Relaxed structures from a DFT study of an O vacancy in amorphous In-Zn oxide (In:Zn = 1:2)

They can include metastable forms and reference structures, such as a clean host or a free molecule. Learned potentials proposed many of the starting structures, and made any amorphous part.

A periodic cell (In24O83Zn48, charge +2), relaxed in r2SCAN:
155
Lattice="12.4766 0 0 0 12.4766 0 0 0 12.4766" pbc="T T T"
O 8.746 0.514 0.049
Zn 2.607 7.828 0.016
O 9.526 9.401 0.133
O 11.339 11.537 0.298
O 2.876 9.748 0.373
In 6.648 12.46 0.578
In 0.844 10.529 0.711
In 7.363 9.147 0.798
Zn 9.575 2.145 0.952
O 11.707 2.222 0.97
Zn 10.253 5.201 1.121
O 1.895 3.773 1.435
In 9.592 11.51 1.424
O 4.586 12.153 1.363
In 7.265 5.977 1.502
Zn 10.511 8.129 1.5
O 4.59 3.164 1.569
In 3.583 5.074 1.641
O 12.467 8.816 1.619
O 2.65 6.985 1.774
Zn 3.972 10.397 1.892
O 7.657 10.973 1.933
O 8.667 4.538 2.033
O 8.411 7.68 2.096
O 5.607 9.154 2.123
O 5.342 6.124 2.214
Zn 0.739 7.114 2.238
O 11.847 5.547 2.291
In 0.089 3.591 2.414
O 9.788 1.029 2.518
O 6.759 1.232 2.498
Zn 6.095 3.014 2.68
O 0.768 11.474 2.667
Zn 2.938 2.579 2.831
In 11.735 0.46 3.028
In 4.3 7.769 3.046
Zn 5.213 0.251 3.21
O 0.95 1.831 3.263
O 10.539 11.023 3.297
Zn 11.978 9.685 3.445
O 10.799 8.024 3.548
Zn 6.764 10.086 3.498
O 3.256 9.593 3.569
Zn 8.23 1.068 3.705
O 3.2 4.347 3.741
O 3.595 1.06 3.841
Zn 2.078 12.295 3.752
Zn 8.634 4.253 3.907
Zn 8.902 7.69 3.969
O 6.52 4.112 4.164
O 0.997 7.092 4.226
In 11.458 6.213 4.498
O 5.673 11.301 4.47
O 12.05 4.064 4.668
Zn 4.862 4.906 4.676
Zn 2.166 5.63 4.721
O 9.292 5.892 4.725
O 8.023 9.235 4.737
O 3.979 6.726 4.83
Zn 1.868 8.78 4.763
Zn 9.36 10.711 4.838
O 8.706 2.636 4.918
O 11.639 0.958 5.122
Zn 0.636 2.38 5.114
O 0.293 9.937 5.29
Zn 4.026 10.525 5.281
O 8.443 12.389 5.263
O 2.281 11.961 5.647
Zn 9.846 1.355 5.793
Zn 6.909 2.99 5.79
O 5.814 1.492 6.024
Zn 11.969 11.768 6.004
In 3.789 1.014 6.066
O 2.216 2.466 6.194
O 3.015 9.195 6.354
In 6.652 12.066 6.417
O 1.325 5.225 6.498
Zn 8.662 5.412 6.491
O 11.507 7.067 6.541
Zn 11.47 8.989 6.548
O 10.453 10.615 6.511
Zn 7.551 8.834 6.582
Zn 11.96 4.165 6.702
O 4.614 4.742 6.723
Zn 4.449 6.746 6.729
O 4.658 11.583 6.88
Zn 2.819 4.104 7.129
O 5.853 7.993 7.221
In 1.61 10.599 7.208
O 7.492 4.067 7.328
O 8.589 7.208 7.359
O 10.226 4.554 7.499
In 1.061 6.986 7.543
O 7.746 10.568 7.484
O 9.782 1.137 7.724
Zn 1.439 1.387 7.699
O 0.251 12.315 7.781
Zn 9.437 11.581 7.855
O 0.456 8.939 8.002
Zn 4.109 8.984 8.043
O 0.058 2.797 8.095
Zn 9.07 3.022 8.082
O 3.093 7.176 8.223
O 3.276 1.158 8.317
Zn 5.771 4.351 8.282
In 10.387 6.591 8.425
Zn 11.489 1.187 8.691
In 7.037 7.212 8.829
In 4.392 11.895 8.937
O 6.482 12.466 8.935
O 2.633 10.602 8.965
O 2.603 4.306 9.123
O 12.324 6.042 9.114
Zn 0.629 4.217 9.276
O 5.245 9.845 9.353
O 5.564 5.947 9.539
Zn 3.511 2.581 9.568
O 5.405 3.118 9.71
In 7.262 10.602 9.656
Zn 6.605 1.593 9.898
O 8.442 2.463 9.877
O 8.794 5.931 9.899
Zn 0.434 8.557 9.928
O 7.942 8.683 9.922
O 9.382 11.467 9.872
O 10.839 8.304 9.99
In 3.31 6.168 10.062
O 11.279 1.359 10.628
Zn 1.896 11.339 10.57
Zn 9.333 0.834 10.694
In 8.226 4.22 10.954
O 1.498 7.212 11.002
O 0.355 10.136 11.029
In 10.728 10.305 11.016
O 3.896 11.78 10.977
O 0.357 4.317 11.235
In 9.195 7.606 11.221
Zn 12.272 6.251 11.255
O 4.285 7.728 11.401
In 4.567 9.826 11.354
O 3.18 2.229 11.481
Zn 11.44 3.087 11.543
Zn 5.718 6.387 11.498
O 6.155 1.502 11.795
O 6.536 10.561 11.848
In 5.06 3.246 11.943
O 3.683 5.008 11.89
Zn 2.016 3.674 11.986
Zn 12.292 0.719 12.238
O 6.64 4.695 12.204
O 7.287 7.289 12.244
O 1.525 12.373 12.235
O 9.773 3.732 12.252
Zn 3.433 0.519 12.424
O 10.716 6.686 12.429

A periodic cell (In24O83Zn48, charge +2), relaxed in HSE06:
155
Lattice="12.4766 0 0 0 12.4766 0 0 0 12.4766" pbc="T T T"
O 8.744 0.502 0.049
Zn 2.613 7.827 0.006
O 9.522 9.389 0.118
O 11.325 11.52 0.292
O 2.87 9.749 0.36
In 6.645 12.454 0.581
In 0.838 10.533 0.71
In 7.362 9.15 0.791
Zn 9.597 2.117 0.933
O 11.717 2.227 0.95
Zn 10.245 5.203 1.129
O 1.905 3.779 1.435
In 9.594 11.512 1.427
O 4.591 12.142 1.36
In 7.252 6.002 1.492
Zn 10.515 8.13 1.482
O 4.595 3.187 1.567
In 3.586 5.079 1.64
O 12.474 8.825 1.622
O 2.65 6.981 1.768
Zn 3.982 10.377 1.875
O 7.667 10.968 1.919
O 8.64 4.58 2.033
O 8.39 7.694 2.091
O 5.612 9.139 2.122
O 5.336 6.135 2.197
O 11.849 5.518 2.295
Zn 0.737 7.117 2.251
In 0.098 3.583 2.384
O 9.812 1.014 2.509
O 6.758 1.227 2.498
Zn 6.104 3.012 2.665
O 0.765 11.497 2.655
Zn 2.946 2.597 2.845
In 4.296 7.764 3.037
In 11.735 0.447 3.057
Zn 5.207 0.247 3.204
O 0.922 1.85 3.259
O 10.533 11.017 3.295
Zn 11.962 9.675 3.446
O 10.804 7.998 3.529
Zn 6.77 10.074 3.49
O 3.264 9.581 3.561
Zn 8.243 1.072 3.689
O 3.198 4.367 3.736
O 3.591 1.062 3.839
Zn 2.074 12.297 3.758
Zn 8.611 4.274 3.906
Zn 8.905 7.685 3.955
O 6.507 4.105 4.162
O 0.989 7.098 4.228
In 11.457 6.209 4.506
O 5.673 11.29 4.461
O 12.047 4.085 4.702
Zn 4.857 4.909 4.681
Zn 2.171 5.65 4.728
O 9.294 5.892 4.738
O 8.027 9.228 4.74
O 3.992 6.738 4.822
Zn 1.875 8.788 4.762
Zn 9.359 10.71 4.848
O 8.706 2.636 4.895
O 11.638 0.952 5.129
Zn 0.632 2.403 5.108
O 0.294 9.942 5.288
Zn 4.024 10.524 5.282
O 8.44 12.389 5.254
O 2.301 11.949 5.647
Zn 9.837 1.358 5.79
Zn 6.91 2.978 5.777
O 5.811 1.478 6.016
Zn 11.96 11.768 6.025
In 3.793 1.008 6.066
O 2.225 2.457 6.188
O 3.017 9.196 6.354
In 6.644 12.056 6.377
O 1.342 5.243 6.507
Zn 8.667 5.415 6.51
O 10.45 10.609 6.52
O 11.504 7.062 6.55
Zn 7.547 8.838 6.585
Zn 11.49 8.99 6.558
Zn 11.948 4.184 6.721
O 4.612 4.751 6.725
Zn 4.447 6.753 6.729
O 4.669 11.59 6.88
Zn 2.819 4.103 7.13
O 5.855 7.994 7.229
In 1.622 10.595 7.202
O 7.488 4.052 7.318
O 8.586 7.205 7.386
O 10.217 4.562 7.53
O 7.728 10.589 7.478
In 1.056 6.979 7.559
O 9.786 1.145 7.723
Zn 1.453 1.384 7.693
O 0.27 12.309 7.78
Zn 9.424 11.583 7.857
O 0.474 8.932 7.998
O 0.074 2.801 8.091
Zn 9.052 3.025 8.099
Zn 4.098 8.986 8.056
O 3.086 7.176 8.232
O 3.288 1.158 8.317
Zn 5.775 4.354 8.285
In 10.383 6.587 8.436
Zn 11.498 1.2 8.68
In 7.031 7.229 8.832
O 2.642 10.605 8.948
In 4.398 11.893 8.931
O 6.471 12.458 8.991
O 2.616 4.309 9.129
O 12.318 6.04 9.109
Zn 0.647 4.22 9.279
O 5.245 9.847 9.357
O 5.575 5.96 9.531
Zn 3.527 2.579 9.576
O 5.411 3.124 9.722
In 7.253 10.6 9.654
Zn 6.604 1.598 9.931
O 8.44 2.474 9.901
O 8.805 5.928 9.921
Zn 0.422 8.558 9.93
O 7.933 8.687 9.926
O 9.385 11.452 9.875
O 10.828 8.299 9.99
In 3.312 6.172 10.059
O 11.282 1.36 10.621
Zn 1.895 11.318 10.566
Zn 9.342 0.822 10.691
In 8.236 4.226 10.973
O 1.494 7.207 10.996
O 0.338 10.135 11.029
In 10.718 10.293 11.018
O 3.886 11.763 10.962
O 0.36 4.306 11.231
In 9.188 7.606 11.219
Zn 12.273 6.237 11.254
In 4.569 9.826 11.345
O 4.281 7.736 11.382
O 3.193 2.234 11.488
Zn 11.436 3.086 11.543
Zn 5.716 6.387 11.49
O 6.147 1.507 11.827
In 5.063 3.253 11.949
O 3.692 5.02 11.887
O 6.522 10.553 11.857
Zn 2.031 3.685 11.987
Zn 12.282 0.701 12.232
O 6.644 4.697 12.195
O 7.283 7.297 12.241
O 1.518 12.358 12.231
O 9.771 3.729 12.264
Zn 3.432 0.505 12.405
O 10.707 6.684 12.427

A periodic cell (In24O84Zn48), relaxed in r2SCAN:
156
Lattice="12.4766 0 0 0 12.4766 0 0 0 12.4766" pbc="T T T"
O 8.718 0.598 0.13
O 9.516 9.261 0.185
O 2.663 9.743 0.197
O 11.266 11.505 0.262
In 6.625 12.435 0.576
In 0.749 10.52 0.678
In 7.273 9.109 0.792
Zn 10.426 5.339 1.044
O 11.713 2.176 1.057
O 5.152 9.094 1.057
Zn 9.276 2.293 1.161
O 4.532 12.12 1.338
O 1.941 3.664 1.375
In 7.344 5.681 1.411
Zn 10.638 8.047 1.438
In 9.566 11.562 1.469
O 4.633 3.063 1.552
In 3.582 5 1.593
O 0.036 8.784 1.642
O 2.745 6.945 1.665
Zn 3.775 10.368 1.739
O 9.152 6.53 1.902
O 7.661 10.883 1.934
O 8.094 3.712 2.019
O 5.402 5.934 2.006
O 11.989 5.527 2.247
Zn 0.88 7.089 2.173
In 0.175 3.554 2.425
O 6.737 1.056 2.545
Zn 6.273 2.958 2.539
O 9.78 1.009 2.582
O 0.802 11.479 2.63
Zn 3.066 2.473 2.818
In 4.764 7.772 2.789
O 6.967 8.153 2.827
In 11.765 0.487 3.017
Zn 5.232 0.041 3.223
O 1.054 1.793 3.285
O 10.617 11.033 3.278
O 10.745 8.018 3.5
O 3.528 9.482 3.483
Zn 11.992 9.627 3.455
Zn 7.113 9.95 3.638
O 3.207 4.281 3.701
Zn 8.781 7.542 3.701
Zn 8.207 1.009 3.771
Zn 2.052 12.261 3.805
O 3.646 0.903 3.891
Zn 8.561 4.168 3.85
O 6.48 4.006 4.207
O 1.032 7.066 4.163
In 11.442 6.215 4.404
O 5.875 11.12 4.475
O 12.084 4.043 4.616
Zn 4.883 4.893 4.6
Zn 2.232 5.641 4.623
O 9.278 5.765 4.645
O 4.106 6.747 4.624
Zn 2.053 8.7 4.607
O 8.423 9.165 4.868
Zn 9.563 10.73 4.901
O 8.708 2.58 4.957
O 11.685 0.992 5.121
Zn 0.72 2.385 5.118
O 0.447 9.803 5.209
Zn 4.36 10.211 5.263
O 8.503 12.334 5.325
Zn 9.893 1.334 5.801
Zn 6.892 2.932 5.801
O 1.965 12.111 5.759
In 3.803 0.929 6.078
O 5.837 1.407 6.07
Zn 12.188 11.89 6.094
O 2.297 2.452 6.209
O 3.131 9.116 6.273
O 1.378 5.196 6.406
Zn 8.691 5.339 6.436
Zn 4.506 6.822 6.55
O 11.52 7.036 6.472
Zn 11.562 8.968 6.453
O 10.681 10.683 6.546
In 6.706 12.015 6.49
Zn 11.977 4.147 6.64
Zn 7.693 8.783 6.579
O 4.656 4.801 6.675
O 4.632 11.502 6.803
Zn 2.885 4.116 7.069
In 1.7 10.485 7.132
O 5.907 8.027 7.17
O 7.524 4.013 7.33
O 8.603 7.118 7.351
O 10.254 4.516 7.465
In 1.099 6.926 7.474
O 7.857 10.523 7.52
O 9.832 1.117 7.739
Zn 1.473 1.315 7.675
O 0.521 8.872 7.938
Zn 9.548 11.56 7.866
O 0.077 2.754 8.016
O 0.282 12.286 7.97
Zn 9.101 2.977 8.061
O 3.149 7.11 8.128
Zn 5.792 4.345 8.236
Zn 4.099 8.895 8.157
O 3.314 1.049 8.305
In 10.415 6.565 8.381
Zn 11.523 1.181 8.755
In 7.048 7.204 8.797
O 2.693 10.441 8.915
In 4.409 11.786 8.929
O 6.479 12.426 8.852
O 12.363 5.975 9.023
O 2.628 4.25 9.062
Zn 0.652 4.131 9.22
O 5.303 9.792 9.396
Zn 3.538 2.521 9.5
O 5.627 5.906 9.511
O 5.416 3.069 9.633
In 7.315 10.576 9.66
Zn 6.619 1.554 9.839
O 8.47 2.42 9.879
O 8.868 5.892 9.882
O 10.806 8.313 9.86
Zn 0.402 8.519 9.87
O 9.394 11.475 9.897
In 3.369 6.101 9.987
O 7.938 8.621 9.966
Zn 1.948 11.138 10.593
O 11.251 1.413 10.677
Zn 9.344 0.821 10.784
In 8.298 4.192 10.91
O 1.567 7.183 10.862
O 0.289 10.089 10.979
In 10.676 10.234 11.013
O 3.905 11.663 10.97
Zn 12.412 6.165 11.129
O 0.375 4.21 11.171
In 9.247 7.537 11.226
O 4.29 7.647 11.236
O 3.2 2.152 11.408
Zn 5.772 6.414 11.495
In 4.692 9.751 11.473
O 6.153 1.448 11.734
Zn 11.413 3.088 11.705
O 3.677 4.914 11.825
O 6.698 10.653 11.766
In 5.064 3.193 11.898
Zn 2.04 3.596 11.926
O 6.65 4.648 12.061
Zn 12.264 0.705 12.238
O 10.956 6.725 12.236
O 1.482 12.341 12.173
O 7.375 7.221 12.321
Zn 3.394 0.457 12.368
O 9.779 3.863 12.366
Zn 2.654 7.798 12.399

A periodic cell (In24O83Zn48, charge +2), relaxed in r2SCAN:
155
Lattice="12.4766 0 0 0 12.4766 0 0 0 12.4766" pbc="T T T"
Zn 2.626 7.802 0.007
O 8.69 0.628 0.132
O 9.488 9.308 0.17
O 11.272 11.515 0.281
O 2.862 9.732 0.367
In 6.603 0.018 0.601
In 7.282 9.214 0.575
In 0.833 10.544 0.697
O 11.621 2.239 1.038
Zn 9.303 2.336 1.167
Zn 10.296 5.432 1.151
O 1.916 3.7 1.437
In 7.265 5.665 1.449
Zn 10.646 8.142 1.448
O 4.548 12.117 1.361
In 9.564 11.608 1.46
O 4.65 3.118 1.58
In 3.603 5.007 1.647
O 0.064 8.815 1.633
O 2.696 6.943 1.757
O 7.659 10.893 1.841
Zn 3.977 10.348 1.881
O 8.979 6.691 2.019
O 8.111 3.762 2.063
O 5.661 9.085 2.061
O 5.385 6.052 2.189
Zn 0.797 7.099 2.244
O 11.903 5.542 2.302
In 0.105 3.566 2.425
O 9.754 1.03 2.594
O 6.724 1.092 2.559
Zn 6.275 2.994 2.595
O 0.732 11.454 2.677
Zn 2.982 2.514 2.833
In 4.356 7.7 3.012
In 11.705 0.469 3.077
Zn 5.179 0.172 3.253
O 0.947 1.793 3.279
O 10.52 11.009 3.294
Zn 11.995 9.708 3.448
Zn 6.821 10.032 3.425
O 10.825 8.035 3.534
O 3.32 9.536 3.567
O 3.184 4.295 3.739
Zn 8.189 1.027 3.786
Zn 8.955 7.513 3.822
Zn 2.002 12.255 3.83
O 3.559 0.962 3.871
Zn 8.562 4.166 3.913
O 1.02 7.063 4.223
O 6.477 4.049 4.253
In 11.482 6.19 4.486
O 5.745 11.191 4.473
O 8.079 9.065 4.596
O 12.069 4.044 4.663
Zn 4.836 4.836 4.691
Zn 2.167 5.584 4.724
O 9.321 5.748 4.709
Zn 1.888 8.745 4.742
O 3.99 6.689 4.806
Zn 9.369 10.635 4.836
O 8.674 2.571 5.006
Zn 0.648 2.362 5.124
O 11.63 0.951 5.169
O 0.323 9.897 5.287
Zn 4.188 10.336 5.276
O 8.438 12.298 5.305
Zn 9.835 1.298 5.836
Zn 6.863 2.952 5.848
O 2.014 12.113 5.766
O 5.784 1.433 6.031
In 3.748 0.991 6.071
Zn 12.005 11.782 6.078
O 2.216 2.476 6.211
O 3.03 9.177 6.332
O 1.319 5.203 6.496
Zn 8.668 5.351 6.49
O 11.504 7.039 6.523
Zn 7.576 8.77 6.478
Zn 11.488 8.963 6.527
O 10.471 10.591 6.506
In 6.635 12.03 6.454
Zn 11.947 4.131 6.696
O 4.599 4.727 6.75
Zn 4.47 6.718 6.704
O 4.583 11.553 6.818
Zn 2.807 4.089 7.158
O 5.864 7.989 7.177
In 1.613 10.563 7.196
O 8.589 7.179 7.332
O 7.489 4.041 7.372
O 10.225 4.527 7.521
In 1.07 6.949 7.549
O 7.749 10.483 7.462
Zn 1.391 1.31 7.651
O 9.762 1.097 7.769
Zn 9.441 11.542 7.859
O 0.186 12.268 7.923
O 0.468 8.899 7.985
Zn 4.085 8.936 8.048
O 0.037 2.76 8.082
Zn 9.064 2.98 8.086
O 3.114 7.146 8.209
O 3.234 1.125 8.312
Zn 5.763 4.349 8.3
In 10.395 6.578 8.403
Zn 11.461 1.19 8.769
In 7.047 7.226 8.798
In 4.348 11.878 8.9
O 6.45 12.45 8.856
O 2.607 10.554 8.967
O 2.578 4.291 9.142
O 12.325 6.021 9.109
Zn 0.599 4.157 9.283
O 5.214 9.851 9.315
O 5.58 5.963 9.541
Zn 3.472 2.549 9.561
In 7.235 10.584 9.614
O 5.366 3.088 9.687
Zn 6.583 1.573 9.861
O 8.429 2.451 9.906
O 8.804 5.948 9.886
O 10.778 8.36 9.906
Zn 0.398 8.555 9.916
O 9.321 11.466 9.904
In 3.338 6.142 10.06
O 7.822 8.649 10.062
Zn 1.807 11.37 10.519
O 11.214 1.43 10.697
Zn 9.305 0.834 10.777
In 8.267 4.227 10.924
O 3.81 11.796 10.937
O 1.552 7.224 10.953
O 0.317 10.123 11.031
In 10.685 10.289 11.021
O 0.333 4.262 11.236
Zn 12.369 6.209 11.21
In 9.235 7.569 11.233
In 4.476 9.852 11.299
O 4.318 7.743 11.4
O 3.159 2.204 11.477
Zn 5.779 6.456 11.488
O 6.105 1.468 11.749
Zn 11.346 3.138 11.697
O 6.452 10.649 11.766
In 5.035 3.225 11.921
O 3.659 4.983 11.892
Zn 1.998 3.649 11.982
O 6.618 4.691 12.09
O 1.455 12.386 12.222
Zn 12.214 0.744 12.293
O 10.894 6.778 12.326
Zn 3.385 0.498 12.423
O 9.736 3.965 12.392
O 7.34 7.252 12.392

A periodic cell (In24O83Zn48, charge +2), relaxed in HSE06:
155
Lattice="12.4766 0 0 0 12.4766 0 0 0 12.4766" pbc="T T T"
Zn 2.627 7.803 -0.001
O 8.682 0.615 0.127
O 9.477 9.293 0.163
O 2.85 9.735 0.348
O 11.248 11.5 0.281
In 6.596 0.006 0.601
In 7.278 9.215 0.591
In 0.821 10.542 0.699
O 11.646 2.232 1.03
Zn 9.278 2.332 1.158
Zn 10.283 5.427 1.159
O 1.928 3.726 1.442
In 7.252 5.677 1.444
Zn 10.642 8.132 1.442
O 4.549 12.107 1.36
In 9.554 11.615 1.463
O 4.665 3.17 1.573
In 3.612 5.036 1.64
O 0.057 8.824 1.642
O 2.693 6.951 1.755
O 7.662 10.887 1.846
Zn 3.973 10.332 1.865
O 8.96 6.684 2.02
O 8.113 3.786 2.058
O 5.658 9.077 2.066
O 5.385 6.076 2.189
O 11.898 5.521 2.311
Zn 0.795 7.106 2.259
In 0.116 3.564 2.4
O 6.73 1.1 2.541
O 9.761 1.028 2.578
Zn 6.287 3.001 2.584
O 0.72 11.492 2.652
Zn 3.007 2.572 2.832
In 4.349 7.709 3.024
In 11.696 0.473 3.07
Zn 5.172 0.196 3.233
O 0.923 1.807 3.277
O 10.509 11.014 3.291
Zn 11.973 9.709 3.444
Zn 6.775 10.045 3.44
O 10.819 8.02 3.534
O 3.3 9.517 3.543
O 3.187 4.342 3.731
O 3.575 1.034 3.85
Zn 8.19 1.023 3.773
Zn 8.949 7.504 3.826
Zn 2.015 12.329 3.762
Zn 8.553 4.166 3.917
O 1.006 7.077 4.231
O 6.474 4.043 4.253
In 11.478 6.188 4.49
O 5.687 11.215 4.462
O 8.05 9.058 4.594
O 12.065 4.059 4.692
Zn 4.841 4.849 4.69
Zn 2.177 5.621 4.735
O 9.323 5.742 4.719
Zn 1.884 8.761 4.748
O 4.008 6.701 4.812
Zn 9.349 10.615 4.827
O 8.675 2.558 4.994
Zn 0.629 2.38 5.116
O 11.631 0.923 5.155
O 0.302 9.922 5.292
Zn 4.019 10.489 5.262
O 8.426 12.284 5.289
O 2.278 11.93 5.642
Zn 9.829 1.282 5.826
Zn 6.865 2.942 5.84
O 5.795 1.417 6.047
Zn 11.933 11.736 6.048
In 3.775 0.98 6.069
O 2.214 2.431 6.198
O 3.01 9.168 6.343
In 6.627 12.003 6.418
O 1.34 5.216 6.507
Zn 8.679 5.35 6.507
O 11.509 7.019 6.535
Zn 7.567 8.764 6.484
Zn 11.497 8.947 6.539
O 10.431 10.55 6.513
Zn 11.944 4.165 6.717
Zn 4.464 6.707 6.718
O 4.598 4.716 6.75
O 4.64 11.539 6.871
Zn 2.806 4.07 7.149
O 5.873 7.965 7.194
In 1.612 10.566 7.19
O 7.49 4.026 7.367
O 8.594 7.172 7.357
O 7.726 10.488 7.465
O 10.222 4.528 7.552
In 1.079 6.948 7.569
Zn 1.42 1.346 7.685
O 9.773 1.087 7.76
O 0.235 12.278 7.809
Zn 9.415 11.527 7.866
O 0.475 8.893 7.986
Zn 4.119 8.954 8.005
O 0.054 2.769 8.089
Zn 9.052 2.974 8.1
O 3.114 7.147 8.22
O 3.259 1.138 8.31
Zn 5.769 4.345 8.305
In 10.396 6.572 8.42
Zn 11.475 1.192 8.736
In 7.053 7.227 8.805
In 4.358 11.882 8.915
O 6.454 12.438 8.927
O 2.593 10.607 8.953
O 2.594 4.29 9.142
O 12.325 6.02 9.107
Zn 0.622 4.166 9.296
O 5.204 9.843 9.326
O 5.593 5.969 9.539
Zn 3.499 2.553 9.576
In 7.219 10.574 9.618
O 5.384 3.094 9.707
Zn 6.591 1.573 9.904
O 8.44 2.458 9.927
O 8.814 5.943 9.909
O 10.769 8.347 9.919
Zn 0.387 8.555 9.922
O 9.328 11.443 9.91
In 3.343 6.149 10.057
O 7.823 8.648 10.055
Zn 1.813 11.35 10.536
O 11.231 1.41 10.675
Zn 9.322 0.817 10.775
In 8.28 4.229 10.94
O 3.817 11.778 10.939
O 1.543 7.215 10.952
O 0.295 10.121 11.039
In 10.67 10.27 11.032
O 0.337 4.25 11.241
Zn 12.364 6.194 11.216
In 9.224 7.568 11.238
In 4.48 9.843 11.296
O 4.313 7.744 11.391
O 3.174 2.213 11.489
Zn 5.78 6.46 11.484
Zn 11.352 3.116 11.695
O 6.101 1.48 11.789
O 6.442 10.628 11.784
In 5.043 3.238 11.929
O 3.671 4.997 11.886
Zn 2.015 3.662 11.989
O 6.634 4.697 12.091
O 1.451 12.369 12.222
Zn 12.204 0.719 12.287
O 10.879 6.769 12.328
Zn 3.386 0.489 12.41
O 9.743 3.947 12.392
O 7.333 7.266 12.395
